compound; symmetry; case; method; remark; energy of substitution [eV]
HfRh4Zn2Al; P4/mmm; Ge substituting for Al, 1 in 4; r²SCAN+D3(BJ); -; 0.82
PtMn; P4/mmm; V substituting for Pt, 1 in 16; mBEEF; doubtful: it includes the strain energy of another functional's geometry; 1.83
TaMo3Se8; Pm; Bi substitutional on Mo (Bi_Mo) (site 3 of 3), 1 in 6; BEEF-vdW; doubtful: it includes the strain energy of another functional's geometry; 3.61
TaNi7; P-6m2; Cu substituting for Ni (site 1 of 3), 1 in 21; MACE-MPA-0 (machine-learned potential); -; -0.06
corundum-type In2O3; R-3c; Sr substituting for In, 1 in 16; mBEEF; doubtful: it includes the strain energy of another functional's geometry; -0.15
K2NiF4-type dicalcium silicate; I4/mmm; Se substitutional on Si (Se_Si), 1 in 5; DFT (r2SCAN); -; 9.11
MgAl2O4; Cmcm; As substituting for O (next to 4 Al), 1 in 40; r²SCAN+D3(BJ)-ATM; -; 11.25
BiInMn2O6; R3; Fe substituting for Mn (site 1 of 2), 1 in 8; DFT (PBEsol); -; 1.36
stannite-type Cu2HgSnTe4; -; Zr substitutional on Hg (Zr_Hg), 1 in 4; r²SCAN+D3(BJ); -; -0.57
Mn2TiSe4; P1; Sb substitutional on Se (Sb_Se) (next to 3 Mn and 1 Ti), 1 in 20; DFT (r2SCAN); -; 1.85
Ba5Nb4O15; P-3m1; Cd substituting for Nb (3-fold site), 1 in 4; DFT (r2SCAN); -; 11.46
CaV2O5; Pmmn; N substitutional on O (N_O) (next to 1 V), 1 in 20; DFT (r2SCAN); not the ground state; 3.27